Within r2SCAN with HSE06 band edges, the point defect Sb_Ge in Ge1 O5 Sr3 (No. 130) (in the growth that favours it most) is found to have a formation energy E_f of the defect with charge +1 for a Fermi level at the top of the valence band of -0.66 eV, a formation energy E_f of the defect with charge 0 for a Fermi level at the top of the valence band of 2.00 eV and a formation energy E_f of the defect with charge -1 for a Fermi level at the top of the valence band of 4.41 eV.